beta-Ga2O3 (C2/m, monoclinic), Si substituting for O, on the 4i site with 3 Ga neighbours at a mean 1.87 Å
functional: DD-RSH-CAM
nearest-neighbour distance dNN of Si (neighbour: O), charge +6: 1.73 Å
off-centre displacement of the Si atom at charge +6: 2.14 Å